DFT results

Formula  System  Method  Remark  Polarization reversal barrier [meV per formula unit]
wz-GaN with a cation-site Lu concentration of 25%  stress-free, one quasi-random Ga36Lu12N48 cell, lowest unconstrained path found for polarization reversal in 48 formula units  DFT-LDA  not checked against measurements  88.9